First-principles data

The (001) surface of Pb2SnS3 (Pmmn) (11.8 Å film) was studied in HSE06, where its calculated band gap equals 1.5 eV.

Within HSE06, Zr4Ta2Si3C2 (C2) is found to have a calculated band gap of 0.0 eV.

a V(11-20) slab (Im-3m) (10.7 Å thick) was studied in TM, where its calculated band gap equals 0.0 eV. Experimentally, bulk V (Im-3m) has a band gap of 0 eV (a metal, no gap).

Cs2Po5 (C2/m) was studied in HSEsol, where its calculated band gap equals 0.0 eV.

Within HSE06, an Y4AsTe3(100) slab (I4/mmm) (9.0 Å thick) is found to have a calculated band gap of 0.0 eV.

Within HSE06, In4AgCuAu2Te8 (Amm2) is found to have a calculated band gap of 0.4 eV.

Pt4Rh4Ti3ScMg4 (P-42m) was studied in PBEsol, where its calculated band gap equals 0.0 eV.

a Co3Mo(001) slab (Pmmn) (8.8 Å thick) was studied in PBEsol, where its calculated band gap equals 0.0 eV.

Within vdW-DF-cx, the (100) surface of Ti5Si (Cmmm) (9.8 Å film) is found to have a calculated band gap of 0.0 eV.

Cs2RuCl6 (Fm-3m) was studied in r2SCAN+D3(BJ) (remark: doubtful: the run may have ended in a false, metastable or unconverged electronic or spin state), where its calculated band gap equals 0.0 eV.

Sc2AgGa2 (P4/mbm) was studied in HSE06, where its calculated band gap equals 0.0 eV.

MoVSe3Te (Imm2) was studied in HSE06+D3(BJ), where its calculated band gap equals 0.0 eV.

TaNi5 (Cmmm) was studied in HSE06, where its calculated band gap equals 0.0 eV.

Within PBEsol0, Mg2GeO4 (P-3m1) is found to have a calculated band gap of 6.2 eV. In the lab, Mg2GeO4 (spinel, Fd-3m) shows an optical gap of 5.1 eV (film, spectroscopic ellipsometry).

Within HSEsol, ZnAuPdMg (F-43m) is found to have a calculated band gap of 0.0 eV.

KCuSiC (P4mm) was studied in rVV10, where its calculated band gap equals 0.4 eV.

Within HSE06, an AuPd3Sb8(0001) slab (R-3) (3.8 Å thick) is found to have a calculated band gap of 0.0 eV.

Within HSE06, a HfFe2PbO6(010) slab (Pmn2_1) (11.1 Å thick) (remark: not the ground state) is found to have a calculated band gap of 1.8 eV.

The (11-20) surface of Mn4GaC2As (P-6m2) (7.3 Å film) was studied in PBEsol+DMFT, where its calculated band gap equals 0.0 eV.

Within HSE06, a film, in (11-20) orientation, of Zn2MgSrGe2 (~9 Å thick, indexed on the ordered crystal's axes, outermost Zn replaced by Ag) is found to have a calculated band gap of 0.0 eV.

RuRbCsCl4Br2 (I-4m2) was studied in PBEsol+SOC, where its calculated band gap equals 0.0 eV.

Within HSE06, La6LuYO2 (Pmma) is found to have a calculated band gap of 0.0 eV.

HgZnSeTe (P3m1) was studied in HISS, where its calculated band gap equals 0.4 eV.

Within HSE06, a PdCrAs(001) slab (Pnma) (11.3 Å thick) is found to have a calculated band gap of 0.0 eV.

RhFe2Cr (I4/mmm) was studied in PBEsol (remark: doubtful), where its calculated band gap equals 0.0 eV.

Mg2LaZn2 (I4/mmm) was studied in HSE12, where its calculated band gap equals 0.0 eV.

The (110) surface of Zr3NbCu2 (P4/mmm) (9.3 Å film) was studied in HSE06, where its calculated band gap equals 0.0 eV.

The (110) surface of MnPd8 (I4/mmm) (11.6 Å film) was studied in HSE06, where its calculated band gap equals 0.0 eV.

Zn3RuLa4 (Fmmm) was studied in SOGGA, where its calculated band gap equals 0.0 eV.

Within r2SCAN+D3(BJ), a two-dimensional (2D) nanosheet of LuOBr (R-3m) (1 layer thick) is found to have a calculated band gap of 4.2 eV.

The (110) surface of Zn2OSe (I-42d) (5.4 Å film) was studied in PBEsol, where its calculated band gap equals 1.6 eV.

Within HSE06, In2Nb5 (C2/m) is found to have a calculated band gap of 0.0 eV.